First-principles data

The neutral zirconium vacancy (15-fold site) in MgZr3N (space group Cmcm) (30-atom cell, μi = μi(pure element)) was studied in hybrid DFT (HSE06) (remark: doubtful: it includes the strain energy of another functional's geometry), where its energy of formation equals 3.72 eV.